DFT results

[PBEsol + Boltzmann transport with electron-phonon scattering] rock-salt scandium antimonide (remark: the same calculation in r2SCAN missed its lab check on Hall coefficients for a constant mean free path; without dispersion, so weakly bound layers or chains may lie too far apart): weak-field ordinary Hall coefficient at 295 K = 3.87 ×10⁻¹⁰ m³/C, 295 K carrier Hall mobility (phonon scattering only) = 26 cm2/V·s
[r²SCAN on r²SCAN+rVV10 geometries] TiN(100) (clean surface), O atom (bonded to H and C, and to Ti of the surface; donating an H bond to N) of intact adsorbed iPrOH, adsorbed at an areal density of 0.86/nm² (remark: the hole is probably overscreened in this small cell): atoms-in-molecules (AIM) charge on O with the core vacancy present and its charge counted = -0.85 e, increase in the adsorbate's Bader electron population with the core hole (an overestimate of the charge transfer) = 0.49
[CCSD(T)//ωB97X-D3(BJ)] the gas-phase dissociative electron attachment e⁻ + CrBr4 → CrBr3 + Br⁻ (remark: not checked against measurements; some of this molecule's thresholds have a large triples correction): thermochemical threshold at 0 K = -1.22 eV
[PBEsol ΔSCF on r²SCAN+rVV10 geometries] a-InGaZnO₄ functionalized with OH at 6.9 groups/nm², C atom (bonded to 3 H and N; one of 8 alike) of intact adsorbed Hf(NMe2)4, adsorbed at an areal density of 0.86/nm² (remark: its lab check passed, but had no case like this; one small patch, and a learned potential made the glass; the surface is metastable, as it has a lower form): C 1s XPS peak position on a binding-energy scale zeroed at the adsorbate-free surface's vacuum level and calibrated with one measured line = 290.37 eV